Task: estimate the HSEsol result for BCuHg2Se4 in C2.
Answer: theoretical energy band gap 0.6 eV

Q: What does DFT-LDA give for AuCuNi2Te8 in C2/m?
A: The theoretical energy band gap is 0.0 eV.

Q: What does HSEsol give for As2La2O2TiZn in P-4m2?
A: The theoretical energy band gap is 0.0 eV.

Q: What does vdW-DF3-opt1 give for Ga2Ge2O7 in P2_1/c?
A: The theoretical energy band gap is 2.6 eV.